{"compound": "K3NaW2O8", "space_group": "C2/c", "method": "r²SCAN", "mean phonon frequency ⟨ω⟩ for K atoms [cm^-1]": 120, "mean phonon frequency ⟨ω⟩ for Na atoms [cm^-1]": 187, "mean phonon frequency ⟨ω⟩ for W atoms [cm^-1]": 189, "mean phonon frequency ⟨ω⟩ for O atoms [cm^-1]": 423}
{"compound": "Mn3GeC", "space_group": "I4/mcm", "method": "r²SCAN", "ω_max [cm^-1]": 679, "average phonon frequency ⟨ω⟩ [cm^-1]": 283, "first-moment Debye temperature [K]": 544, "largest phonon band gap [cm^-1]": 79, "energy of zero-point lattice vibrations [meV atom⁻¹]": 52.7, "constant-volume specific heat capacity at 298 K [J/(g K)]": 0.419}
{"compound": "Hf2ZrNiPd3As4", "space_group": "Pm", "system": "conduction electrons", "method": "r2SCAN + SOC", "remark": "The undoped crystal's own electrons and holes change the coefficient by 10 μV/K or more up to 10²¹ per cm³ at 300 K, up to 10²¹ at 600 K and up to 10²¹ at 900 K, and the second set's often at heavier doping and lower temperature too. Those values hang on the overlap, and on giving electrons and holes the same relaxation time. r2SCAN can close a real gap. HSE06 gives these bands no gap", "thermopower at 900 K for a doping level of 1e+18 cm⁻³ [μV/K]": -4, "thermopower at 900 K for a doping level of 1e+19 cm⁻³ [μV/K]": -4, "thermopower at 900 K for a doping level of 1e+20 cm⁻³ [μV/K]": -9, "thermopower at 900 K for a doping level of 1e+21 cm⁻³ [μV/K]": -44}
{"compound": "CdSc2S4 thiospinel", "method": "r²SCAN", "remark": "without LO-TO splitting", "highest Γ-point phonon frequency [cm^-1]": 370}
{"compound": "Bi2TiO5", "space_group": "Cmc2_1", "system": "holes", "method": "HSE06 + SOC", "thermopower at room temperature for a doping level of 1e+18 cm⁻³ [μV/K]": 640, "thermopower at room temperature for a doping level of 1e+19 cm⁻³ [μV/K]": 443, "thermopower at room temperature for a doping level of 1e+20 cm⁻³ [μV/K]": 254, "thermopower at room temperature for a doping level of 1e+21 cm⁻³ [μV/K]": 113}
{"compound": "Ca3AlN3", "space_group": "P21/c", "method": "r²SCAN", "formation energy [eV per atom]": -1.2}
{"compound": "MgBr2 (magnesium bromide)", "space_group": "P-3m1", "system": "T = 300 K", "method": "r2SCAN+rVV10", "κ_L along a [W/mK]": 6.2, "lattice thermal conductivity κ_l in the b direction [W/mK]": 6.2, "lattice thermal conductivity along [001] [W/mK]": 0.97}
{"compound": "Ta2Si (ditantalum silicide)", "space_group": "I4/mcm", "method": "r²SCAN", "pressure coefficient of the highest-frequency mode [cm-1/GPa]": 3.4, "γ_i of the highest-frequency mode": 1.76, "minimum Grüneisen coefficient of vibrational modes with wavenumbers of at least 50 cm-1": 1.3, "K [GPa]": 229}